Relaxed structures from a DFT study of the reaction C8H18O3P* + H2 → OctPO3H2 + H* at a full inhibitor layer of octylphosphonic acid (bound by OctPO3H2 → PC8H18O3* + ½ H2; 5.4 per nm²) on bare Cu(111)

They can include metastable forms and reference structures, such as a clean host or a free molecule. Learned potentials proposed many of the starting structures, and made any amorphous part.

A slab (C64Cu108H144O24P8), relaxed in r2SCAN+rVV10 with the first 54 atoms held:
348
Lattice="13.0813 0 0 -6.5407 11.3288 0 0 0 35" pbc="T T F"
Cu 2.907 0 6
Cu 7.267 0 6
Cu 11.628 0 6
Cu 0.727 1.259 6
Cu 5.087 1.259 6
Cu 9.448 1.259 6
Cu -1.454 2.518 6
Cu 2.907 2.518 6
Cu 7.267 2.518 6
Cu 0.727 3.776 6
Cu 5.087 3.776 6
Cu 9.448 3.776 6
Cu -1.454 5.035 6
Cu 2.907 5.035 6
Cu 7.267 5.035 6
Cu -3.634 6.294 6
Cu 0.727 6.294 6
Cu 5.087 6.294 6
Cu -1.454 7.553 6
Cu 2.907 7.553 6
Cu 7.267 7.553 6
Cu -3.634 8.811 6
Cu 0.727 8.811 6
Cu 5.087 8.811 6
Cu -5.814 10.07 6
Cu -1.453 10.07 6
Cu 2.907 10.07 6
Cu 1.454 0 8.055
Cu 5.814 0 8.055
Cu 10.174 0 8.055
Cu -0.727 1.259 8.055
Cu 3.634 1.259 8.055
Cu 7.994 1.259 8.055
Cu 1.454 2.518 8.055
Cu 5.814 2.518 8.055
Cu 10.174 2.518 8.055
Cu -0.727 3.776 8.055
Cu 3.634 3.776 8.055
Cu 7.994 3.776 8.055
Cu -2.907 5.035 8.055
Cu 1.454 5.035 8.055
Cu 5.814 5.035 8.055
Cu -0.727 6.294 8.055
Cu 3.634 6.294 8.055
Cu 7.994 6.294 8.055
Cu -2.907 7.553 8.055
Cu 1.454 7.553 8.055
Cu 5.814 7.553 8.055
Cu -5.087 8.811 8.055
Cu -0.727 8.811 8.055
Cu 3.634 8.811 8.055
Cu -2.907 10.07 8.055
Cu 1.454 10.07 8.055
Cu 5.814 10.07 8.055
Cu 2.176 1.252 10.097
Cu -0.035 2.515 10.1
Cu 4.345 2.507 10.069
Cu 2.169 3.756 10.15
Cu 6.56 3.754 10.097
Cu 10.903 3.76 10.145
Cu -0.001 5.004 10.135
Cu 4.348 5.034 10.087
Cu 8.717 5.01 10.059
Cu -2.179 6.258 10.092
Cu 2.181 6.258 10.083
Cu 6.553 6.284 10.123
Cu -0.014 7.538 10.072
Cu 4.365 7.526 10.088
Cu 8.71 7.542 10.093
Cu -2.195 8.794 10.055
Cu 2.162 8.797 10.095
Cu 6.531 8.785 10.136
Cu -0.008 10.046 10.098
Cu -4.396 10.067 10.136
Cu 4.348 10.063 10.095
Cu -2.217 11.326 10.109
Cu 2.152 11.316 10.128
Cu 6.515 11.31 10.088
Cu 10.872 1.234 10.171
Cu 6.523 1.257 10.15
Cu 8.71 2.477 10.166
Cu 0.707 1.264 12.029
Cu 5.099 3.776 12.013
Cu 9.456 6.268 12.05
Cu 5.039 1.246 12.129
Cu 2.918 2.516 12.146
Cu 9.465 3.755 12.101
Cu 7.283 5.027 12.104
Cu 0.754 6.28 12.057
Cu 5.129 6.283 12.13
Cu 2.915 7.522 12.056
Cu -1.492 7.551 12.063
Cu -3.628 8.824 12.08
Cu 0.685 8.795 12.139
Cu 5.029 8.756 12.103
Cu 2.887 10.031 12.105
Cu -1.508 10.06 12.05
Cu 0.626 11.279 12.141
Cu 11.576 2.49 12.194
Cu 0.718 3.744 12.197
Cu 2.923 5.022 12.177
Cu -1.421 5.071 12.218
Cu 7.316 7.563 12.204
Cu 7.206 10.053 12.173
Cu -3.734 11.308 12.206
Cu 5.079 11.316 12.162
Cu 9.371 1.187 12.253
Cu 7.221 2.514 12.261
O 8.781 4.804 13.734
O 0.835 7.53 13.776
O 4.216 1.951 13.854
O -2.882 8.745 13.941
O 6.017 10.49 13.899
O 0.768 3.336 14.134
O 5.391 6.114 14.066
O 3.98 9.048 14.138
O 0.206 11.065 14.115
O 9.148 0.535 14.171
O 11.5 2.374 14.198
O 3.076 5.063 14.181
O 7.918 7.657 14.197
O 2.358 0.304 14.266
O 7.113 3.033 14.332
O -1.131 6.011 14.255
H -1.096 11.174 14.84
H 0.99 0.845 14.95
P 3.568 1.011 14.887
H 10.16 2.725 14.889
H 5.69 3.619 14.944
P 8.251 3.908 14.874
H 1.797 5.377 14.942
P 4.373 5.393 14.931
P 0.078 6.747 14.862
P -3.855 8.06 14.896
H 6.717 8.074 14.944
H 2.667 9.377 14.881
P 5.181 9.656 14.887
P -0.282 2.638 14.978
H -2.408 6.415 14.951
P 1.488 11.203 14.956
O 1.928 9.774 15.441
O -1.932 11.297 15.408
O 0.314 1.297 15.536
O 9.422 3.078 15.485
O 5.015 4.086 15.514
O 1.074 5.763 15.542
O -3.162 6.801 15.514
O 6.031 8.532 15.544
H -1.162 8.491 15.902
H 10.573 0.06 16.043
H 6.99 5.59 15.964
H -4.903 9.85 16.019
H 2.421 2.705 16.058
H 3.288 7.121 16.087
H 6.942 1.529 16.2
H -1.355 4.344 16.17
C -0.389 7.794 16.237
C 7.755 4.883 16.292
C -4.204 9.072 16.336
C 4.737 10.61 16.341
C 3.142 1.939 16.359
C 3.974 6.329 16.403
H 0.504 8.39 16.442
C 7.614 0.717 16.488
C -0.701 3.525 16.479
H 8.642 5.47 16.529
H 4.056 2.474 16.619
H -3.265 9.579 16.58
H 5.661 11.127 16.607
H 4.894 6.828 16.716
H 0.217 3.987 16.849
H 8.528 1.193 16.853
H 10.881 2.118 17.175
H 2.532 4.921 17.206
H 7.477 7.698 17.249
H -0.416 10.631 17.185
H 1.774 0.544 17.297
H 6.453 3.466 17.286
H -1.677 6.385 17.26
H 3.335 9.237 17.271
C 7.315 4.092 17.521
C -0.814 7.015 17.485
C -4.74 8.298 17.541
C 4.239 9.791 17.534
C 2.649 1.141 17.562
C -1.366 2.698 17.578
C 3.377 5.52 17.553
C 0.436 11.188 17.583
H 8.123 3.421 17.834
H -0.003 6.344 17.785
H 4.997 9.049 17.806
H 3.43 0.441 17.882
H 4.125 4.815 17.931
H -3.975 7.595 17.89
H 1.159 10.447 17.942
H -0.647 1.976 17.982
H 1.564 2.817 18.35
H 10.478 4.311 18.265
H 6.218 5.759 18.321
H 2.19 7.157 18.276
H -1.911 8.669 18.321
H 7.196 9.944 18.313
H 9.773 0.132 18.444
H 5.771 1.457 18.358
C -1.168 7.93 18.649
C 6.506 0.736 18.739
C 2.286 2.073 18.712
C -1.877 3.605 18.691
C 6.95 5.02 18.672
C 2.915 6.436 18.678
C -5.144 9.223 18.681
C 3.944 10.679 18.737
H -0.283 8.506 18.948
H 3.172 2.645 19.018
H 7.833 5.597 18.975
H 3.766 7.033 19.031
H -4.277 9.817 18.997
H 4.859 11.209 19.037
H 7.35 1.338 19.105
H -1.048 4.219 19.066
H 9.708 2.276 19.485
H 1.413 5.134 19.503
H -2.595 6.585 19.532
H 0.833 0.757 19.589
H 5.51 3.691 19.551
H 6.473 7.919 19.567
H 2.489 9.357 19.608
H -1.51 10.722 19.55
C 2.294 5.691 19.849
C -1.715 7.163 19.845
C 1.693 1.357 19.916
C 10.563 2.86 19.852
C 6.378 4.283 19.872
C 7.363 8.48 19.88
C 3.379 9.915 19.926
C -0.649 11.302 19.904
H 7.113 3.557 20.242
H 3.001 4.936 20.216
H -0.975 6.421 20.172
H 8.086 7.726 20.222
H 2.423 0.64 20.316
H 11.275 2.128 20.256
H 4.103 9.158 20.256
H 0.073 10.568 20.286
H 0.539 3.032 20.609
H 9.386 4.514 20.568
H 5.243 5.946 20.63
H 1.192 7.367 20.63
H 4.733 1.624 20.651
H -2.813 8.81 20.682
H 6.287 10.152 20.7
H 8.846 0.253 20.75
C 5.452 0.89 21.039
C 1.25 2.304 21.022
C 10.104 3.786 20.969
C 5.963 5.207 21.008
C 1.9 6.611 20.996
C -2.088 8.056 21.018
C 7.004 9.395 21.043
C 3.013 10.818 21.096
H -2.121 4.377 21.321
H 6.834 5.785 21.343
H 2.785 7.169 21.328
H -1.203 8.619 21.342
H 10.446 0.039 21.426
H 6.314 1.475 21.386
H 2.111 2.893 21.366
H -5.185 9.952 21.355
H 8.606 2.485 21.807
H -0.249 1.01 21.859
H 4.474 3.907 21.857
H 0.393 5.336 21.857
H -3.562 6.747 21.885
H 5.519 8.116 21.937
H 1.519 9.524 21.947
H -2.575 10.907 21.883
C 9.478 3.058 22.15
C 4.831 0.162 22.223
C 0.612 1.596 22.208
C 5.355 4.471 22.192
C 1.291 5.878 22.182
C -2.668 7.299 22.205
C 6.421 8.662 22.243
C 2.407 10.077 22.279
H 10.188 2.315 22.537
H 1.992 5.11 22.532
H -1.951 6.537 22.536
H 1.32 0.867 22.622
H 6.067 3.721 22.558
H 7.131 7.897 22.584
H 3.115 9.318 22.638
H -0.993 10.759 22.619
H 3.688 1.833 22.934
H -0.542 3.275 22.884
H 8.351 4.731 22.885
H 4.255 6.146 22.964
H 0.241 7.571 22.983
H -3.728 8.969 23.032
H 7.871 0.433 23.054
H 5.382 10.356 23.052
C 4.398 1.102 23.34
C 0.161 2.547 23.307
C 9.06 3.991 23.277
C 4.959 5.392 23.337
C 0.936 6.801 23.34
C -3.022 8.204 23.376
C 6.081 9.588 23.403
C 2.025 11.001 23.428
H 9.933 4.563 23.61
H 5.264 1.683 23.675
H 1.022 3.13 23.652
H 5.843 5.948 23.672
H 1.837 7.337 23.659
H -2.125 8.749 23.692
H 6.985 10.127 23.71
H 9.456 0.22 23.759
H 11.719 1.27 24.177
H 7.556 2.7 24.163
H 3.451 4.099 24.212
H -0.578 5.531 24.239
H -3.655 11.151 24.228
H 8.562 6.918 24.278
H 4.571 8.333 24.329
H 0.497 9.739 24.311
C 3.77 0.39 24.53
C -0.485 1.841 24.491
C 8.441 3.268 24.465
C 4.342 4.656 24.518
C 0.326 6.073 24.53
C -3.615 7.462 24.565
C 5.485 8.868 24.604
C 1.401 10.276 24.612
H 9.148 2.56 24.905
H 5.046 3.935 24.942
H 1.026 5.342 24.943
H 0.211 1.139 24.957
H -2.907 6.73 24.964
H 6.185 8.132 25.009
H 2.093 9.542 25.033
H -2.068 11.014 24.982
H 8.137 3.968 25.246
H 3.464 1.099 25.302
H -0.806 2.552 25.255
H 4.049 5.345 25.312
H 0.057 6.767 25.329
H -3.879 8.148 25.373
H 5.234 9.567 25.405
H 1.127 10.973 25.407

A slab (C64Cu108H146O24P8), relaxed in r2SCAN+rVV10 with the first 54 atoms held:
350
Lattice="13.0813 0 0 -6.5407 11.3288 0 0 0 35" pbc="T T F"
Cu 2.907 0 6
Cu 7.267 0 6
Cu 11.628 0 6
Cu 0.727 1.259 6
Cu 5.087 1.259 6
Cu 9.448 1.259 6
Cu -1.454 2.518 6
Cu 2.907 2.518 6
Cu 7.267 2.518 6
Cu 0.727 3.776 6
Cu 5.087 3.776 6
Cu 9.448 3.776 6
Cu -1.454 5.035 6
Cu 2.907 5.035 6
Cu 7.267 5.035 6
Cu -3.634 6.294 6
Cu 0.727 6.294 6
Cu 5.087 6.294 6
Cu -1.454 7.553 6
Cu 2.907 7.553 6
Cu 7.267 7.553 6
Cu -3.634 8.811 6
Cu 0.727 8.811 6
Cu 5.087 8.811 6
Cu -5.814 10.07 6
Cu -1.453 10.07 6
Cu 2.907 10.07 6
Cu 1.454 0 8.055
Cu 5.814 0 8.055
Cu 10.174 0 8.055
Cu -0.727 1.259 8.055
Cu 3.634 1.259 8.055
Cu 7.994 1.259 8.055
Cu 1.454 2.518 8.055
Cu 5.814 2.518 8.055
Cu 10.174 2.518 8.055
Cu -0.727 3.776 8.055
Cu 3.634 3.776 8.055
Cu 7.994 3.776 8.055
Cu -2.907 5.035 8.055
Cu 1.454 5.035 8.055
Cu 5.814 5.035 8.055
Cu -0.727 6.294 8.055
Cu 3.634 6.294 8.055
Cu 7.994 6.294 8.055
Cu -2.907 7.553 8.055
Cu 1.454 7.553 8.055
Cu 5.814 7.553 8.055
Cu -5.087 8.811 8.055
Cu -0.727 8.811 8.055
Cu 3.634 8.811 8.055
Cu -2.907 10.07 8.055
Cu 1.454 10.07 8.055
Cu 5.814 10.07 8.055
Cu 2.182 1.253 10.099
Cu -0.038 2.51 10.105
Cu 4.35 2.506 10.069
Cu 8.697 2.47 10.147
Cu 10.884 3.737 10.105
Cu 2.172 3.762 10.142
Cu 6.557 3.757 10.099
Cu -0.011 4.992 10.089
Cu 4.348 5.035 10.091
Cu 8.719 5.023 10.055
Cu -2.178 6.279 10.103
Cu 2.189 6.27 10.081
Cu 6.547 6.296 10.118
Cu 4.351 7.533 10.096
Cu 8.711 7.546 10.1
Cu -0.006 7.551 10.079
Cu -2.177 8.78 10.078
Cu 2.18 8.805 10.102
Cu 6.536 8.791 10.135
Cu 0.001 10.049 10.113
Cu -4.388 10.075 10.128
Cu 4.352 10.066 10.093
Cu -2.211 11.318 10.123
Cu 6.522 11.313 10.084
Cu 10.867 1.231 10.166
Cu 6.526 1.253 10.155
Cu 2.158 11.306 10.155
Cu 0.721 1.267 12.036
Cu 5.088 3.787 12.026
Cu 0.726 6.237 12.006
Cu 11.637 -0.001 12.146
Cu 5.048 1.25 12.135
Cu 2.923 2.525 12.133
Cu 9.426 3.746 12.063
Cu -1.453 4.988 12.093
Cu 7.264 5.049 12.085
Cu -3.625 6.291 12.072
Cu 5.112 6.294 12.12
Cu -1.421 7.518 12.148
Cu 2.875 7.511 12.101
Cu -3.611 8.815 12.056
Cu 0.741 8.8 12.137
Cu 5.034 8.758 12.092
Cu -1.48 10.048 12.07
Cu 2.933 10.05 12.148
Cu 11.57 2.46 12.2
Cu 0.722 3.739 12.18
Cu 2.906 5.027 12.185
Cu 7.305 7.581 12.221
Cu 7.211 10.064 12.168
Cu -3.715 11.323 12.221
Cu 0.64 11.292 12.17
Cu 9.366 1.21 12.26
Cu 7.215 2.541 12.263
O 8.756 4.966 13.675
H -1.869 4.631 13.822
O 4.294 2.065 13.86
H -1.419 5.255 13.913
O -3.174 9.154 13.928
O 6.095 10.607 13.904
O 1.345 8.077 13.97
O 0.751 3.429 14.121
O 5.281 6.287 14.061
O -1.002 7.204 14.135
O 3.924 9.363 14.067
O 9.088 0.902 14.228
O 11.519 2.379 14.232
O 2.998 5.167 14.196
O 7.81 7.753 14.245
O 0.228 11.231 14.157
O 2.37 0.502 14.26
O 7.105 3.229 14.363
H 1.666 5.601 14.824
P 3.601 1.157 14.893
H 10.069 2.828 14.921
P 8.239 4.126 14.864
P 4.287 5.547 14.934
H -2.242 7.115 14.94
P 0.334 7.381 14.873
H 6.587 8.163 14.932
P -4.003 8.328 14.896
P 5.159 9.84 14.857
H -1.092 11.293 14.862
P 8.008 0.196 15.023
H 1.056 0.981 14.996
P -0.27 2.717 14.989
H 5.666 3.821 14.966
H 2.593 9.684 14.968
O 0.883 5.996 15.337
O 4.604 0.077 15.419
O -3.125 7.146 15.445
O 9.443 3.35 15.5
O 4.98 4.273 15.534
O 5.879 8.625 15.506
O 0.378 1.424 15.594
O 2.016 10.178 15.612
H 6.971 5.824 15.913
H 3.211 7.309 16.045
H -5.113 10.064 16.048
H 10.624 0.264 16.061
H 2.481 2.868 16.07
H -1.316 4.494 16.141
H 6.792 1.81 16.215
H -0.709 9.046 16.153
C 7.755 5.146 16.256
C -4.386 9.306 16.347
C 4.776 10.794 16.33
C 3.193 2.094 16.367
C 3.865 6.499 16.387
C -0.043 8.216 16.413
C 7.513 1.052 16.523
C -0.676 3.667 16.459
H 8.636 5.756 16.465
H 4.116 2.617 16.623
H -3.453 9.835 16.568
H 5.719 11.284 16.58
H 4.787 6.98 16.721
H 0.254 4.121 16.811
H 0.877 8.664 16.79
H 8.396 1.593 16.878
H -1.533 6.778 17.098
H 10.89 2.302 17.191
H 2.332 5.188 17.175
H 1.825 0.709 17.324
H 6.501 3.708 17.277
H 7.333 7.932 17.306
H 3.41 9.387 17.27
H -0.461 10.942 17.272
C 7.333 4.375 17.508
C 3.227 5.71 17.526
C -0.674 7.326 17.49
C 4.293 9.975 17.529
C 6.932 0.186 17.642
C 2.7 1.308 17.58
C -1.349 2.879 17.58
C -4.866 8.523 17.565
H 8.163 3.744 17.847
H 0.056 6.577 17.814
H 5.072 9.261 17.816
H 3.482 0.612 17.908
H 3.925 4.941 17.871
H -4.089 7.814 17.873
H -0.64 2.155 17.996
H 1.139 10.79 17.981
H -2.56 4.524 18.24
H 1.619 2.997 18.348
H 6.155 6.007 18.271
H 2.17 7.403 18.326
H -1.847 8.916 18.332
H 9.779 0.306 18.399
H 7.141 10.191 18.388
H 5.733 1.772 18.453
C 6.91 5.302 18.642
C 2.333 2.252 18.721
C -1.85 3.809 18.677
C 2.859 6.627 18.684
C -1.117 8.171 18.677
C -5.21 9.444 18.728
C 3.958 10.87 18.715
C 6.476 1.048 18.812
H 11.397 0.09 19.028
H 3.221 2.82 19.03
H 7.764 5.914 18.957
H 3.757 7.161 19.022
H -0.259 8.747 19.05
H -4.318 10.011 19.023
H -1.011 4.41 19.055
H 7.322 1.647 19.178
H 9.721 2.492 19.458
H 5.482 3.955 19.516
H 1.333 5.359 19.514
H -2.597 6.815 19.465
H 0.861 0.958 19.596
H 6.41 8.153 19.63
H 2.489 9.559 19.58
H -1.52 11.004 19.608
C 10.571 3.076 19.835
C 6.344 4.552 19.841
C -1.72 7.371 19.823
C 1.727 1.547 19.925
C 2.23 5.893 19.856
C 7.308 8.706 19.933
C 3.384 10.108 19.902
C 5.878 0.259 19.968
H 7.086 3.83 20.205
H 2.921 5.118 20.212
H -1 6.613 20.157
H 4.1 9.343 20.23
H 2.446 0.823 20.331
H 11.275 2.344 20.252
H 8.029 7.948 20.266
H 0.069 10.854 20.331
H 9.385 4.732 20.532
H 0.592 3.24 20.608
H 5.201 6.203 20.617
H 8.865 0.454 20.73
H 4.714 1.889 20.747
H 1.17 7.587 20.652
H -2.836 9.007 20.663
H 6.257 10.39 20.757
C 10.097 4.004 20.944
C 1.289 2.502 21.027
C 5.924 5.463 20.985
C 1.865 6.815 21.009
C -2.113 8.251 21.001
C 5.435 1.15 21.12
C 6.967 9.625 21.097
C 3.025 11.01 21.074
H -2.133 4.594 21.308
H 6.793 6.04 21.326
H 2.763 7.354 21.338
H -1.232 8.815 21.336
H 10.463 0.223 21.404
H 2.155 3.077 21.38
H -5.213 10.172 21.404
H 6.295 1.73 21.48
H 8.587 2.703 21.758
H 4.433 4.16 21.833
H -0.238 1.231 21.852
H 0.345 5.555 21.865
H -3.594 6.941 21.859
H 1.519 9.732 21.929
H -2.589 11.146 21.932
H 5.47 8.367 21.995
C 9.455 3.273 22.114
C 0.628 1.805 22.208
C 5.319 4.717 22.167
C 1.249 6.086 22.194
C -2.699 7.49 22.181
C 4.816 0.393 22.286
C 6.383 8.896 22.298
C 2.415 10.274 22.258
H 10.16 2.527 22.506
H 6.029 3.959 22.521
H 1.941 5.309 22.539
H -1.984 6.727 22.513
H 1.321 1.066 22.631
H 7.083 8.118 22.628
H 3.115 9.507 22.614
H -1.008 10.982 22.666
H 8.319 4.943 22.845
H -0.505 3.503 22.87
H 7.903 0.644 23.037
H 3.679 2.054 23.03
H 4.239 6.395 22.96
H 0.212 7.783 23.001
H -3.757 9.164 23.009
H 5.378 10.603 23.124
C 9.024 4.201 23.241
C 0.18 2.764 23.302
C 4.937 5.631 23.323
C 4.38 1.308 23.423
C 0.901 7.007 23.355
C -3.053 8.396 23.353
C 2.047 11.202 23.408
C 6.067 9.821 23.465
H 9.894 4.771 23.586
H 9.487 0.407 23.739
H 1.047 3.332 23.657
H 5.828 6.175 23.658
H 1.806 7.535 23.676
H -2.155 8.938 23.671
H 5.249 1.875 23.778
H 6.983 10.343 23.768
H 7.508 2.909 24.105
H 11.699 1.524 24.156
H 3.419 4.348 24.196
H -0.622 5.744 24.247
H 2.854 0.017 24.267
H 8.527 7.112 24.256
H 0.503 9.962 24.296
C 8.392 3.472 24.418
H 4.543 8.586 24.393
C -0.492 2.072 24.479
C 4.318 4.891 24.5
C 0.287 6.277 24.541
C -3.649 7.656 24.542
C 3.741 0.569 24.59
C 1.415 10.486 24.594
C 5.468 9.103 24.666
H 0.182 1.35 24.948
H 9.093 2.759 24.86
H 5.016 4.159 24.915
H 0.981 5.538 24.948
H -2.943 6.924 24.944
H 2.097 9.743 25.015
H -2.105 11.175 25.025
H 6.158 8.352 25.059
H -0.8 2.789 25.242
H 8.084 4.168 25.201
H 4.038 5.578 25.302
H 0.024 6.968 25.345
H -3.914 8.343 25.348
H 3.436 1.259 25.38
H 1.152 11.188 25.389
H 5.235 9.799 25.473
